Computed values

Within r²SCAN+rVV10, Tm2Ge3Te6 (space group C2) is found to have a volume of 30 Å³ per atom.